## single-layer Al₂O₃ with an α-In₂Se₃-type structure, polar start, lower cation fourfold and upper cation sixfold coordinated, relaxed
r2SCAN+rVV10 results
remark: not checked against measurements; another form is lower than the polar one; the conduction edge is a shallow state that may depend on the vacuum's width
vacuum-aligned CBM at the Gamma point (top-side vacuum reference): -5.935 eV